Simulation summary

DFT (r2SCAN) gives VTiTaO$_{6}$ [P4$_{2}$nm, #102] a unit cell dimension a of 4.652 angstrom and a lattice parameter c of 9.000 angstrom.
DFT (r2SCAN) predicts that the point defect P$_{O}$ in Ca$_{4}$IrO$_{6}$ [R$\bar{3}$c, #167] (x_P = 8.33%) has a total spin moment m$_{s}$ of the cell of 1 Bohr magnetons and a maximum atom-resolved spin moment of 0.241 Bohr magnetons.
PBEsol+D3 predicts that the point defect Cd$_{Ag}$ in Ag$_{3}$AuSe$_{2}$ [R32, #155] (site fraction 1/12) (remark: doubtful: it includes the strain energy of another functional's geometry) has a substitutional energy of -0.29 eV.
hybrid DFT (HSE06) gives the (10$\bar{1}$0) facet of ordered Ta$_{0.5}$Nb$_{0.5}$N [P$\bar{6}$2m, #189] (10.3 Å thin film) a calculated band gap of 0.00 eV.
DFT-PBEsol gives Mn$_{2}$CoAl [P4mm, #99] (remark: doubtful) a C$_{12}$ of 130.5 GPa, a C$_{13}$ of 133.6 GPa, a C$_{33}$ of 305.8 GPa, a C$_{44}$ of 153.1 GPa, a maximum atom-resolved spin moment of 2.096 Bohr magnetons and a VRH Poisson's ratio of 0.234.
hybrid DFT (HSE06) predicts that the neutral point defect V$_{Si}$ (9-fold site) in HfMoSi$_{4}$ [P4/mmm, #123] (24-atom supercell) has a density of states N(E) averaged over approximately E$_{F}$ ± 0.4 eV of 0.261 states/eV per atom.
DFT-PBEsol predicts that the (001) facet of Ni$_{2}$SeTe$_{2}$ [P$\bar{1}$, #2] (14.9 Å thin film) has a density of states N(E) averaged over approximately E$_{F}$ ± 0.2 eV of 0.645 states/eV per atom.
hybrid DFT (HSE06) predicts that the neutral point defect V$_{P}$ (site 2 of 3) in Ga$_{6}$P$_{3}$As$_{2}$Sb [Pm, #6] (24-atom supercell) (remark: doubtful) has a total spin moment m$_{s}$ of the cell of 0.000 Bohr magnetons and a maximum atom-resolved spin moment of 0.053 Bohr magnetons.
rVV10 predicts that a two-dimensional structure of MgMoF$_{6}$ [C2/m, #12] (1L) has an E$_{f}$ of -2.89 eV per atom.
DFT-PBEsol gives the neutral point defect V$_{Bi}$ in Sr$_{5}$Si$_{2}$Bi [I4/mcm, #140] (32-atom supercell) (remark: doubtful: it relaxed to a cell whose proportions differ from the given one's by over 8%) a density of states N(E) averaged over approximately E$_{F}$ ± 0.4 eV of 0.427 states/eV per atom.
r²SCAN+SOC predicts that the (010) facet of Ti$_{2}$NbMo$_{3}$ [Amm2, #38] (4.4 Å thin film) (remark: doubtful) has a density of states N(E) averaged over approximately E$_{F}$ ± 0.2 eV of 1.295 states/eV per atom.
optPBE-vdW gives the (11$\bar{2}$0) facet of ZrNb$_{2}$WN$_{4}$ [P3m1, #156] (4.5 Å thin film) an electron work function of 4.09 eV.